DFT results

[r2SCAN+rVV10] TlI-type stannous sulfide: density = 5.25 g/cm³, energy above competing phases = 23 meV/atom, cohesive energy = 3.77 eV/atom; vs lab value: SnS (Pnma): density = 5.08 g/cm³ (288 to 298 K), cohesive energy = 682 kJ/mol (heats of formation)
[r²SCAN] Ga3Fe5Ge2 [C2/m]: density = 8.07 g/cm³, energy above competing phases = 197 meV/atom, cohesive energy = 3.86 eV/atom, states at Fermi level = 0.55 per eV per atom
[r²SCAN] CaGa2S4 (calcium gallium sulfide) [Cccm]: density = 3.29 g/cm³, energy above competing phases = 19 meV/atom, cohesive energy = 4.08 eV/atom
[r²SCAN] ordered ZnTe0.5S0.5 [I-42d]: density = 5.09 g/cm³, energy above competing phases = 39 meV/atom, cohesive energy = 2.77 eV/atom
[revTPSS] Ir2SrSi2 [I4/mmm]: density = 10.08 g/cm³, states at Fermi level = 0.28 per eV per atom
[r²SCAN] Ti3MgN4 [Cmmm]: density = 4.87 g/cm³, energy above competing phases = -2 meV/atom, cohesive energy = 6.13 eV/atom, states at Fermi level = 0.31 per eV per atom
[r2SCAN+rVV10] ordered Mg0.125Zn0.875O [P3m1]: density = 5.41 g/cm³, energy above competing phases = 15 meV/atom, cohesive energy = 4.09 eV/atom
[r2SCAN+rVV10] In5Rh3Y2 [Cmc21]: density = 8.51 g/cm³, energy above competing phases = 34 meV/atom, cohesive energy = 4.60 eV/atom, states at Fermi level = 0.51 per eV per atom
[r²SCAN] Pd2CoF9 [P-3]: density = 4.98 g/cm³, energy above competing phases = 1 meV/atom, cohesive energy = 3.44 eV/atom
[r²SCAN] VCoGe [F-43m]: density = 7.41 g/cm³, energy above competing phases = -95 meV/atom, cohesive energy = 4.80 eV/atom
[r²SCAN] AcSi3 [P63/mmc]: density = 6.04 g/cm³, energy above competing phases = 123 meV/atom, cohesive energy = 4.71 eV/atom, states at Fermi level = 0.40 per eV per atom
[r2SCAN+U] MoLa3O6 [R-3]: density = 6.12 g/cm³, energy above competing phases = 45 meV/atom
[r²SCAN] In9Au4Nd11 [Cmmm]: density = 8.63 g/cm³, energy above competing phases = -9 meV/atom, states at Fermi level = 0.64 per eV per atom
[r²SCAN] Zn4Pd4Ti3 [Immm]: density = 8.49 g/cm³, energy above competing phases = 38 meV/atom, cohesive energy = 3.81 eV/atom, states at Fermi level = 0.23 per eV per atom
[r2SCAN+rVV10] BiTi5 [Cmmm]: density = 6.75 g/cm³, energy above competing phases = 20 meV/atom, cohesive energy = 4.62 eV/atom, states at Fermi level = 0.84 per eV per atom
[r2SCAN+rVV10] CuInTe2 (copper indium ditelluride) [I-42d]: density = 6.04 g/cm³, energy above competing phases = -27 meV/atom, cohesive energy = 3.28 eV/atom; vs lab value: density = 6.1 g/cm³ (chalcopyrite), cohesive energy = 2.78 eV per atom (heat of atomization)